Computed values

Calculations on trigonal Nb3TiGe2Sn2 in P3m1 with DFT-r2SCAN yield a formation energy of -0.22 eV per atom.